Calculations on the elementary step N2H4* → NH2NH* + H* on CH3-covered Ru(0001) with 5.9 preadsorbed CH3 per nm² (periodic surface cell of 1.02 square nanometres) with r²SCAN+rVV10//rev-vdW-DF2 (remark: the same calculation in rev-vdW-DF2 missed its lab check on clean surfaces' barriers; any barrier to entering the layer is left out) yield a transition-state energy relative to the gas-phase reactant of -0.56 eV. Calculations on the surface reaction Ir(acac)(CO)2* → Ir(CH3C(O)CC(CH3)O)(CO)2* + H* on the Ir(211) surface carrying 4.4 preadsorbed Al per square nanometre (1.82 nm² cell, acac: acetylacetonate) with RPBE//rev-vdW-DF2 (remark: only an estimate, as no saddle converged) yield a transition-state energy relative to the gas-phase reactant of -0.82 eV and a change in apparent activation energy relative to the clean surface, both measured from the gas phase of 0.22 eV. Calculations on MoO2I2* dissociation to MoOI2* + O* on Si/Mo(110) with 10.7 Si atoms/nm² (periodic surface cell of 1.12 square nanometres) with optB88-vdW//rev-vdW-DF2 (remark: the same calculation in rev-vdW-DF2 missed its lab check on clean surfaces' barriers; the surface itself rearranges; the layer rearranges into a higher form than its reference, and a lower one may exist; DFT didn't follow the whole path; a reactant or product has no intact minimum) yield a transition-state energy relative to the gas-phase reactant of -3.13 eV and a change in apparent activation energy relative to the clean surface, both measured from the gas phase of 2.61 eV.